* SrGaCmO₄ [I4mm, tetragonal]: r²SCAN energy above hull 27 meV/atom, cohesive energy 5.72 eV/atom, density 8.62 g/cm³, net moment 0.00 μB per formula unit, formation energy with spin-orbit coupling -2.879 eV/atom